Simulation summary

Calculations on ScCoRhGa4 (P4/mmm) with r2SCAN yield a ΔH$_f$ of -0.6 eV per atom. With PBE, we obtain for ScAs (P6$_3$/mmc) a ΔH$_f$ of -1.3 eV per atom. In the lab, ScAs (NaCl structure, Fm-3m) shows a formation enthalpy of -65.2 kcal/mol. Calculations on NaB2CN (Pmma) with r2SCAN yield a ΔH$_f$ of -0.6 eV per atom. Calculations on NaMnWBr$_6$ (P312) with r2SCAN+U yield a ΔH$_f$ of -1.0 eV per atom. Calculations on Ba$_2$SiSe$_4$ (P2$_1$/m) with r2SCANh yield a ΔH$_f$ of -1.8 eV per atom. Calculations on MgTiCu$_2$ (P4/nmm) with r2SCAN yield a ΔH$_f$ of -0.1 eV per atom. Calculations on FeZrI$_3$Cl$_3$ (R3) with r2SCAN+rVV10 yield a ΔH$_f$ of -1.3 eV per atom. Calculations on RaF2 (Fm-3m) with r2SCAN0 yield a ΔH$_f$ of -4.1 eV per atom. With r2SCAN, we obtain for Al$_3$B$_2$P$_5$O$_{20}$ (P1) a ΔH$_f$ of -2.7 eV per atom. Calculations on GdPtZn$_2$Ga$_2$ (Cmcm) with r2SCAN+rVV10 yield a ΔH$_f$ of -0.6 eV per atom. With PBE, we obtain for Cs$_2$Pb$_2$O$_3$ (I2$_1$3) a ΔH$_f$ of -1.2 eV per atom. Calculations on Sr$_2$MnGaO$_5$ (Ima2) with r2SCAN yield a ΔH$_f$ of -2.6 eV per atom. Calculations on KFeThO4 (P4/nmm) with r2SCAN+U yield a ΔH$_f$ of -2.7 eV per atom. With r2SCAN, we obtain for ordered Cs$_{0.5}$Rb$_{0.5}$Te (P4/mmm) a ΔH$_f$ of -1.0 eV per atom. With r2SCAN, we obtain for BaZrB$_2$O$_6$ (P2$_1$) a ΔH$_f$ of -3.1 eV per atom. With r2SCAN+rVV10, we obtain for Sr$_3$Bi$_2$Fe$_2$O$_9$ (Imm2) a ΔH$_f$ of -2.2 eV per atom. With PBE, we obtain for Y$_4$Pt$_3$Sb$_4$ (P$\bar{4}$3m) a ΔH$_f$ of -1.2 eV per atom. Calculations on Zr$_2$BiSb$_3$ (P2$_1$/m) with r2SCAN yield a ΔH$_f$ of -0.5 eV per atom. Calculations on Mg$_4$P$_2$Po (Fd$\bar{3}$m) with r2SCANh yield a ΔH$_f$ of -0.8 eV per atom. Calculations on As$_3$F$_{13}$ (P1) with r2SCAN+D4 yield a ΔH$_f$ of -2.2 eV per atom. Calculations on ThTiO$_4$ (P2/c) with r2SCAN yield a ΔH$_f$ of -3.7 eV per atom. With r2SCAN, we obtain for RaPb$_4$WO$_8$ (P2/c) a ΔH$_f$ of -1.9 eV per atom. With r2SCAN, we obtain for Re$_2$MnB$_2$ (Immm) a ΔH$_f$ of -0.2 eV per atom. With r2SCAN, we obtain for NiTc$_2$O$_8$ (C2/c) a ΔH$_f$ of -1.4 eV per atom. Calculations on Cs$_3$AsS$_3$ (P2$_1$3) with HSEsol yield a ΔH$_f$ of -1.1 eV per atom. Calculations on CsNi3F12 (P-1) with r2SCAN+U yield a ΔH$_f$ of -1.8 eV per atom. With r2SCAN+rVV10, we obtain for ordered In$_{0.5}$Al$_{0.5}$N (Pmc2$_1$) a ΔH$_f$ of -0.9 eV per atom. With r2SCAN+rVV10, we obtain for LaCuSe$_2$ (P2$_1$/c) a ΔH$_f$ of -1.5 eV per atom. With r2SCAN+rVV10, we obtain for LaI$_2$Br (P$\bar{1}$) (no spin) a ΔH$_f$ of -1.9 eV per atom. Calculations on Tl$_2$Ag$_3$InTe$_4$ (P$\bar{3}$m1) with r2SCAN+rVV10 yield a ΔH$_f$ of -0.2 eV per atom. With r2SCAN+rVV10, we obtain for LaNbF$_7$ (Pmmn) a ΔH$_f$ of -3.8 eV per atom. Calculations on Na3FeO4 (I-42m) with r2SCAN+U yield a ΔH$_f$ of -1.5 eV per atom.